First-principles data

Y5In2Ge [I4/mcm] was studied in r2SCAN, where its occupation n_4s per Ge atom equals 1.4, its occupied Ge 4s band center relative to the Fermi level equals -8.28 eV, its occupation n_4p per Ge atom equals 3.3 and its occupied Ge 4p band center relative to the Fermi level equals -2.11 eV.
scheelite-type HfO4Si [I4_1/a] was studied in r2SCAN, where its occupation n_5d per Hf atom equals 1.6, its DOS-weighted average of E − E_VBM over occupied Hf 5d states equals -3.86 eV, its occupation n_3p per Si atom equals 0.8, its DOS-weighted average of E − E_VBM over occupied Si 3p states equals -4.73 eV, its occupation n_2p per O atom equals 5.0 and its DOS-weighted average of E − E_VBM over occupied O 2p states equals -2.92 eV.